| Formula | Symmetry | System | Theory | Computed minimum direct energy gap [eV] | expt. |
|---|---|---|---|---|---|
| 2H-WSe$_2$ | P6$_3$/mmc, hexagonal | under 6 GPa | LDA (VWN) | 1.586 | WSe2 (2H, P63/mmc) at ambient pressure: smallest direct gap = 1.73 eV |
| ordered Si$_{0.75}$Ge$_{0.25}$O$_2$ | R$\bar{3}$, rhombohedral | (0001) in-plane biaxial strain of +3% | HSE06@PBE | 3.648 | - |